Computed values

With PBEsol, we obtain for NbMnFe (Imma) (uniaxially strained by -1% along [100]) a density of states within about 0.2 eV of the Fermi energy of 1.268 states/eV per atom, a ΔE vs. the undeformed cell of 1.135 meV per atom and a uniaxial stress (tension positive) of -2.913 GPa.